Simulation summary

* monoclinic GeC (space group Cm, monoclinic): GFN1-xTB (tight binding) V/N 14.3 Å3/atom
* tetragonal Cs₂PbSnCl₆ (space group P4/mmm, tetragonal): PBEsol a 5.577 Å, lattice parameter c 11.14 Å, mass per unit volume 3.854 g/cm³, avg. NN distance rNN 3.001 Å, shortest Cs–neighbor distance in the first coordination shell 3.910 Å, distance from cesium to the furthest atom in its first coordination sphere 3.973 Å